First-principles data

formula & system & theory & remark & core-level C 1s binding-energy shift (relative to C bonded to H and 2 C in gaseous pyridine, 1.39 and 1.39 Å from its heavy neighbours) [eV] \\
\hline
amorphous InGaZnO4 with 6.9 OH per nm² & C atom (bonded to H and 2 C; one of 3 alike) of intact adsorbed pyridine, coverage 0.86 per nm² & HSE06 ΔSCF on r²SCAN+rVV10 geometries & not checked against measurements; one small patch, and a learned potential made the glass; the surface is metastable, as it has a lower form; a bond of the surface opens & -0.40 \\